DFT results

At the PET-OMat-S (machine-learned potential) level, KMgAs in #186 shows an E_f of -0.49 eV atom⁻¹.

At the LDA level, ordered Sn0.25Si0.75O2 in #71 (remark: doubtful: it includes the strain energy of another functional's geometry) shows an E_f of -2.68 eV atom⁻¹.